compound; space group; method; result
Pt₄TiY₂Ge₃; P4̄m2, No. 115; DFT (r2SCAN); "average QTAIM charge of Y 1.81 e; average QTAIM charge of Ti 1.48 e; average QTAIM charge of Pt -1.33 e; average QTAIM charge of Ge 0.08 e"
Al₂MnLi₃O₆; P1̄, No. 2; r²SCAN+U shifted to the HSE06 gap; "refractive index at 589 nm for light polarized at 35° to b 1.72; refractive index n for 589 nm light polarised at 45° to the c axis 1.76; refractive index n for 589 nm light polarised at 51° to the c axis 1.87"
AlZn₄Sc₅; P4/mmm, No. 123; DFT (r2SCAN); "interband ε2 at 3 eV 12; interband ε2 at 5 eV 7.3"
KHIBr; Pm; hybrid DFT (HSE06); "calculated Eg^dir 4.94 eV; calculated SOC-corrected band gap 4.62 eV; calculated SOC-corrected minimum direct gap 4.64 eV"